DFT results

formula & symmetry & case & method & remark & result \\
\hline
alpha-GaN & - & Li-for-Ga substitution adjacent to a Si-for-Ga substitution (LiGa–SiGa), charge +1, spin 1, about C1 symmetry, nucleus: N with 3 Ga at 1.94 to 1.95 Å and 1 Li at 2.31 Å, with the most spin, mean of 2 alike & r²SCAN on HSE06 geometries & - & quadrupole coupling eQVzz/h of ¹⁴N 3.25 MHz; net spin on the atom (in its Voronoi cell) 0.655 electrons \\
shorted Hf0.5Zr0.5O2-based FeCAP (Pca21 phase, (111) orientation) with Pt(111) electrodes & - & 6 cation planes thick, ordered alloy, fcc Pt strained to fit the film, abrupt single-domain model, polarization counted from cubic fluorite, with 1/2 H added for each outermost cation at its top interface, polarized toward the top interface & LDA on r²SCAN+rVV10 geometries & not checked against measurements; an electrode reconstructed & out-of-plane electric field in the film (negative if it opposes the polarization) -1.4 MV/cm \\
amorphous In-Ga-Zn oxide (In:Ga:Zn = 1:2:1) & - & Zn atom (bonded to 4 O; 2.80 Å from the defect) at an O vacancy (charge +2; the missing O was bonded to 1 In and 2 Ga; nearest metals In at 2.4 Å, Ga at 2.4 Å, Zn at 2.7 Å, Zn at 2.8 Å and Zn at 3.0 Å) & DFT (r2SCAN) & not checked against measurements; a learned potential made the glass; without the cell's charged background, about 0.2 eV higher per unit of positive charge; with the core hole its sign may differ & initial-state Zn 1s binding-energy shift (relative to its element's mean in the defect-free film) 0.15 eV; initial-state Zn 1s binding-energy shift (relative to the same atom without the defect) -0.07 eV \\
Ir(111), with a quarter layer of O in fcc hollows (2×2) & - & band of the C-H stretch of CH bonded to two C and Ru (the lower in wavenumber of 2 such; one mode per cell) at the reacting site after the step RuCp2 → C10H9Ru* + H* (RuCp2 dissociates at a C-H bond of a ring), 1.0 nm² cell & rev-vdW-DF2 & not checked against measurements; the product may have lower forms & infrared intensity (per cell, field normal to the surface) 0.1 km/mol \\
Sb-substituted rutile GeO2 (P42/mnm) ([Sb] = 7.5×10²⁰ cm⁻³, 2.08% of Ge sites) & - & periodically repeated neutral dopants, lattice constants fixed at the undoped r2SCAN values, no SOC & LAK on r²SCAN geometries & not checked against measurements & number of free electrons per dopant 1 \\
α-Al2O3 & R-3c, #167 & Y-for-Al substitution adjacent to an O monovacancy (YAl–VO), total spin moment of 1 μB in the +1 charge state and 0 μB in the 0 charge state & hybrid DFT (HSE06) & such values missed their lab check & relaxation energy (charge +1, from the geometry of charge 0) 1.46 eV; Huang Rhys factor (charge +1, from the geometry of charge 0) 22; effective phonon energy (charge +1, along the +1/0 configuration coordinate) 58 meV; relaxation energy (charge 0, from the geometry of charge +1) 1.42 eV; Huang Rhys factor (charge 0, from the geometry of charge +1) 21; effective phonon energy (charge 0, along the +1/0 configuration coordinate) 59 meV \\
Si(100)-(2×1), with one H on each dimer atom & - & reaction Si-H* + Ge(OEt)4 → Si-Ge(OEt)3* + EtOH (ligand exchange on a hydrogen-ended surface), 1.18 nm² cell & r²SCAN+rVV10 & crowded by its periodic images & zero-point correction to the activation barrier (from the adsorbed state) -0.01 eV; zero-point correction to the transition-state energy (relative to the separated reactants) -0.01 eV \\
a-In–Ga–Zn–O with cation ratio In:Ga:Zn = 2:1:3 & - & Zn atom (bonded to 4 O; to 5 O without the defect; 2.51 Å from the defect) at an O vacancy holding two H (charge +2; as one H on metal and a hydroxyl; the missing O was bonded to 2 In and 2 Zn; nearest metals In at 2.1 Å, In at 2.2 Å, Zn at 2.6 Å, Zn at 3.1 Å and Zn at 3.2 Å) & HSE06 on r²SCAN geometries & such values missed their lab check; a learned potential made the glass & quadrupole coupling C_Q of ⁶⁷Zn -16.4 MHz \\
a shorted capacitor of wurtzite Zn0.67Mg0.33O (0001) between Ir-ended IrAl(001) electrodes & - & 8 cation planes thick, ordered alloy with zigzag chains of the rarer cation, CsCl-type IrAl strained to fit the film, abrupt single-domain model, at the interface that the polarization points toward & r²SCAN+rVV10 & not checked against measurements; the electrode is strained by up to 6.2% & areal density of contacts from the film's Zn to the electrode's Ir 20.8 per nm²; shortest length of contacts from the film's Zn to the electrode's Ir 2.61 Å; mean length of contacts from the film's Zn to the electrode's Ir 2.78 Å; areal density of contacts from the film's Mg to the electrode's Ir 9.8 per nm²; shortest length of contacts from the film's Mg to the electrode's Ir 2.77 Å; mean length of contacts from the film's Mg to the electrode's Ir 2.93 Å \\
a 2-atom Au cluster on monolayer 1T-SnS2 & - & unreacted with the surface & DFT (PBEsol) & the same calculation in r2SCAN+rVV10 missed its lab check & energy of the heaped or upright form less the flat-lying form 0.16 eV \\
otherwise clean GaAs(111)A with the 2×2 reconstruction & - & reaction H2(g) + CH3* → H* + CH4(g) (exchange with a surface group; the molecule's H atom bonds to the surface group's C atom, and the rest of the molecule stays on the surface) at a surface Ga atom, As-H at a neighbouring site, 1.66 nm² periodic surface cell & r²SCAN+rVV10 & not checked against measurements & activation barrier (from the adsorbed state) 1.44 eV; transition-state energy (relative to the separated reactants) 1.38 eV; reverse barrier (from the adsorbed products) 1.86 eV; overall barrier (largest rise from any state to a later one, desorption included) 1.44 eV \\
Ga vacancy holding 2 added H near the Al2SiO5-on-GaN(0001) interface & - & 3.5 Å deep in GaN, interface 1, Ga-face (0001) GaN/Al2SiO5 & HISS & one site in one model; shallow levels aren't counted; includes a wider rearrangement of the stack & stable charge with the Fermi level at the VBM of GaN 5 e; stable charge with the Fermi level at the CBM of GaN -1 e \\
unsaturated bond on a Ge atom bonded to three other Ge atoms, close to the interface of GeO2 on Ge(001) & - & 1.5 Å into the Ge from interface 2, total charge -1, reaction: Ge-H → bare Ge + H in a nearby bond & hybrid DFT (HSE06) & one path at one site in one model; the bonds that change differ from those named; not checked against measurements & energy of the transition state relative to the neutral passivated site alone and an electron at the conduction edge of Ge 1.68 eV \\
missing oxygen atom near the interface of o-HfO2(100) on a-SiO2 & - & 0.7 Å deep in the o-phase HfO2, relative to interface 1 & TASK & one site in one model; the same calculation in HSE06 missed its lab check & transition level above valence band of orthorhombic HfO2 (0/-1) 5.27 eV; transition level above valence band of orthorhombic HfO2 (-1/-2) 5.74 eV \\
zinc-blende ZnS & F-43m, #216 & Ru interstitial (Ru(i)) & r²SCAN with HSE06 band edges & a lower state may be missing; less sure for a partly filled d or f shell; a charge may not be stable; the host's gap may be too narrow & transition level above valence band (0/-1) 3.12 eV; transition level below conduction band (0/-1) 0.25 eV; transition level above valence band (-1/-2) 3.32 eV; transition level below conduction band (-1/-2) 0.06 eV \\
elementary step AlH(CH3)2I(ads) + Cu(ads) → Al(CH3)2I(ads) + CuH(ads) on η2-CuAl(001) (Al/Cu termination, axes b < c < a) & - & - & harmonic transition-state theory on optB88-vdW//rev-vdW-DF2 & the same calculation in rev-vdW-DF2 missed its lab check on barriers; the saddle is only one stage's, and another may be higher; the barrier may be too low, as DFT didn't follow the whole path; DFT didn't follow the whole path & log10 of the forward rate constant in s⁻¹ (200 °C, per site at unit coverages) 8.4; log10 of the forward rate constant in s⁻¹ (300 °C, per site at unit coverages) 9.1; log10 of the forward rate constant in s⁻¹ (400 °C, per site at unit coverages) 9.5; log10 of the backward rate constant in s⁻¹ (300 °C, per site at unit coverages) 6.2 \\
anatase TiO2 & I41/amd & Cu migration by the interstitial mechanism, path: the lowest for long-range travel, charge +1 & DFT (PBEsol) & not checked against measurements & lowest principal value of the saddle's elastic dipole less the ground state's orientation average (positive if it expands the crystal) -2.8 eV; middle principal value of the saddle's elastic dipole less the ground state's orientation average (positive if it expands the crystal) 1.4 eV; highest principal value of the saddle's elastic dipole less the ground state's orientation average (positive if it expands the crystal) 7.1 eV \\
interstitial H in a-InGaZnO4 cooled at a rate of 270 K ps⁻¹ & - & S5 (168-atom structural model) & HISS + transition-state theory with r²SCAN prefactors & a learned potential made the glass; the activation energy is too high, to judge by measurements & activation energy of the defect's diffusivity (charge +1, 100 to 400 °C) 1.02 eV; log10 of the diffusivity's Arrhenius prefactor in cm²/s (charge +1, 100 to 400 °C) -1.0 \\
4H-SiC & P63mc, #186 & B-for-Si substitution adjacent to a Mg-for-Si substitution (BSi–MgSi), both defects at cubic (k) sites of the Si sublattice, net magnetic moment 2 μB when the charge is +1 and 3 μB when it is 0 & DFT (r2SCAN) & the spin is unsure; one charge would lose its carrier to a band & mass-weighted displacement ΔQ between the charge states (+1/0) 1.11 amu^½ Å; largest displacement of an atom between the charge states (+1/0) 0.21 Å \\
amorphous Al2O3 between W(110) electrodes & - & W atom (bonded to 14 W at 2.73 to 3.22 Å; 4.4 Å into the electrode from the electrode's outer plane) in a stack & LAK ΔSCF on r²SCAN geometries & atoms' shifts narrowly missed their lab check; one small model of the interface; the stack has a lower, rebuilt form & core-level W 4f7/2 binding energy (from the Fermi level, calibrated to one measured line) 31.17 eV; core-level W 4f binding-energy shift (relative to the mean line inside the electrode) -0.01 eV \\
cubic Y2O3 & - & Hf-for-Y substitution adjacent to a N-for-O substitution (HfY–NO), charge -1, spin 1/2, on the Y site with 6 O at a mean 2.28 Å, about C1 symmetry, nucleus: O with 4 Y at 2.21 to 2.28 Å, 4.15 Å from the atom with the most spin & r²SCAN on HSE06 geometries & in a test radical the isotropic part was over 25% off the all-electron value & isotropic ¹⁷O hyperfine coupling a -17.0 MHz; axial ¹⁷O hyperfine coupling b (A∥ = a + 2b) -3.66 MHz \\
Ti at the Σ9 (221)[1-10] symmetric tilt grain boundary in bcc W & - & one solute atom per 0.90 nm² & DFT (r2SCAN) & not checked against measurements & free-surface segregation energy from a substitutional site in bulk W (negative if bound) (solute at its most stable site on either fracture surface) -0.75 eV \\
adsorbate-free Cu(110) & - & reaction H2O → OH* + H* (dissociative adsorption), periodic surface cell, 1.08 nm² & r²SCAN+rVV10 & - & zero-point correction to the activation barrier (from the adsorbed state) -0.22 eV; zero-point correction to the transition-state energy (relative to the separated reactants) -0.15 eV; zero-point correction to the adsorption energy before reaction 0.07 eV; zero-point correction to the reaction energy (from the separated reactants to the product) -0.05 eV \\
ordered In0.25Al0.75P & P-43m, #215 & Li-for-Al substitution (LiAl), alloy with ordered site occupancies & r²SCAN with HSE06 band edges + a polaron self-interaction correction & may be too deep; a charge may not be stable; the host's gap may be too narrow & transition level above valence band (-1/-2) 0.98 eV; transition level below conduction band (-1/-2) 1.43 eV \\
ordered Hf0.5Zr0.5O2 & Pc, #7 & Rh-for-Hf substitution (RhHf), polar orthorhombic phase, Hf and Zr in alternate (001) planes, charge +1, spin 1, about C1 symmetry, nucleus: Rh with 6 O at 1.80 to 2.07 Å, part of the defect and with the most spin & PBEsol on HSE06 geometries & transition-metal guests' couplings missed their lab check; the orbital term is left out, and may be large & isotropic ¹⁰³Rh hyperfine coupling a 22.6 MHz; axial ¹⁰³Rh hyperfine coupling b (A∥ = a + 2b) -9.48 MHz \\
superlattice of alternating (110) layers of perovskite SrTiO3 and CaTiO3 & - & 3 and 1 cation planes in turn, stress-free, space group Pnc2, pseudocubic axes a ≤ b, single domain at 0 K and fixed strain & DFT (PBEsol) & the same calculation in r2SCAN+rVV10 missed its lab check; a very soft mode makes the permittivity uncertain normal to the layers; the cell is polar, so this may be a frozen ferroelectric's response; omits the quantum motion that keeps real SrTiO3 non-polar & mean static permittivity 360; static permittivity normal to the layers 580; static permittivity along a 500; static permittivity along b 500; static permittivity along c 74.9 \\
amorphous In-Ga-Zn oxide (In:Ga:Zn = 5:1:3) & - & In atom (with a share of the trapped electrons; neighbours O at 2.16, 2.33, 2.41 and 2.51 Å; nearest metal In at 2.86 Å; 2.0 Å from the defect) at an O vacancy holding one H (charge -1; as H on metal; the missing O was bonded to 3 In and 1 Zn; nearest metals In at 2.0 Å, In at 2.0 Å, Zn at 2.3 Å, In at 2.5 Å and In at 3.7 Å) & DFT (r2SCAN) & a learned potential made the glass; it may ionize in a larger cell; metals trap two of the electrons, and in HSE06 such forms are almost never as stable as charge +1 & gain of s electrons in the atom's sphere (relative to the same atom without the defect) 0.23 \\
monoclinic ZrO2 & P21/c, #14 & C-for-O substitution (CO), O site type: 3 × Zr at mean 2.09 Å, spin polarization 0 μB at q = +4 and 1 μB at q = +3 & HISS & it has rearranged away from the named sites; such values missed their lab check & vertical emission energy if radiative (electron capture at charge +4) 1.64 eV; vertical photoionization energy (electron release from charge +3) 4.44 eV \\
substitutional beryllium on an ruthenium site in a-Ru72B28 & - & avg. over sites & PBEsol on r²SCAN geometries & the same calculation in r2SCAN missed its lab check; a learned potential made the glass; sites were chosen for an easy hop of the host's atom & activation energy of the vacancy hop relative to Ru's own (barrier difference less binding) -0.12 eV \\
amorphous In-Ga oxide (In:Ga = 1:1) & - & O atom (bonded to 3 Ga; 2.47 Å from the defect) at an O vacancy with one H 2.1 Å away (charge -1; as H on metal; the missing O was bonded to 3 Ga; the metals nearest to the vacant site are Ga at 1.7 Å, In at 1.7 Å, Ga at 2.7 Å, Ga at 3.3 Å and Ga at 3.4 Å) & LAK on r²SCAN geometries & such values missed their lab check; a learned potential made the glass; metals trap two of the electrons, and in HSE06 such forms are almost never as stable as charge +1; includes a lasting rearrangement of the glass & quadrupole coupling C_Q of ¹⁷O 6.02 MHz \\
β-Si3N4 & P63/m & Ga on Si's site, neutral, 1 unpaired electron, 1e20 defects/cm³ & HSE06 (partly with r²SCAN force constants) + T-matrix and Boltzmann transport & the same calculation in r2SCAN missed its lab check; leaves out scattering by the defect's spin or reorientation; may not be converged in the phonon mesh; this method makes the pure crystal's conductivity far too high & lattice thermal conductivity at 300 K (perpendicular to c) 64.5 W/(m K); lattice thermal conductivity at 300 K (along c) 112 W/(m K) \\
Co & Fm-3m & interstitial S, ferromagnetic, under 1 bar of S2, if no compound forms & PBEsol on rescaled RPBE geometries & not checked against measurements & log10 of the solubility in S atoms per host atom (100 °C) -15.0; log10 of the solubility in S atoms per host atom (400 °C) -10.6; log10 of the solubility in S atoms per host atom (800 °C) -8.6 \\